Crystal	Space group	System	Theory	Result
CoPdNi5 (11-20)	R3m, no. 160	3.8 Å thin film	PBEsol+DMFT	largest long-lived d-shell local moment in the paramagnetic state 1.626 μ_B; largest instantaneous d-shell moment m_inst 1.898 μ_B; ratio of the quasiparticle effective mass to the band mass 3.991
FrLi2AgS2	C2/m	-	HSE06+BSE	lowest direct exciton binding energy 0.934 eV; reflectance at 589 nm 13.24 %; refractive index at 589 nm 2.144